DFT results

crystal	case	functional	remark	Z_eff per metal atom over its polar displacement [e]
SnS-type Janus monolayer Ge2SSe having Ge–S atoms on the top face and Ge–Se atoms on the bottom face	relaxed from a polar initial structure	DFT (r2SCAN)	not checked against measurements	4.1